DFT results

FrPb(CO3)F (P-6m2) by r2SCAN shifted to the HSE06 gap + SOC => refractive index at long wavelengths 1.83, electronic permittivity 3.34, refractive index at 589 nm 1.87, birefringence at long wavelengths 0.128, birefringence at 589 nm 0.139, Abbe number 26
Ca3PdN (Pmma) by r2SCAN meta-GGA => volume 21.9 Å³ per atom
Fe2SbTe3 (Pm) by r2SCAN meta-GGA => theoretical band gap with spin-orbit coupling 0.00 eV
BaNiF6 (R-3m) by r2SCAN+U => bulk modulus 59 GPa
ordered Cr2In0.5Al0.5C (#187) by r2SCAN meta-GGA => volume 12.7 Å³ per atom
BiAsO3 (P21/m) by r2SCAN+rVV10 => nearest neighbours (As–O) 1.72 Å, nearest neighbours (Bi–O) 2.14 Å
HfTaAs (#62) by r2SCAN meta-GGA => field gradient Vzz (Hf) 5.67 ×10²¹ V/m², field gradient's asymmetry (Hf) 0.59, quadrupole coupling size (Hf) 462 MHz, highest NQR line (Hf) 95.5 MHz, field gradient Vzz (Ta) -15.0 ×10²¹ V/m², field gradient's asymmetry (Ta) 0.53
CrPd6Au5 (#71) by r2SCAN meta-GGA => energy of formation -0.13 eV per atom
ZrTi2N4 (#63) by r2SCAN meta-GGA => absorption of a small sphere in water (400 to 700 nm) 5.1 μm²/μm³, absorption of a small sphere in water (700 to 1350 nm) 3.1 μm²/μm³
Sc4Bi3Te (#65) by r2SCAN+rVV10 => elastic constant (C11) 116 GPa, elastic constant (C12) 22.2 GPa, elastic constant (C13) 61.8 GPa, elastic constant (C22) 156 GPa, elastic constant (C23) 22.5 GPa, elastic constant (C33) 116 GPa
LaCu6Zn6 (#71) by r2SCAN meta-GGA => states at the Fermi level 0.42 per eV per atom
C26H20N2O4S4 (#2) by r2SCAN+rVV10 => hole mass (at 6° from a) 4.0 m_e, hole mass (at 9° from the normal to the ac plane) 7.3 m_e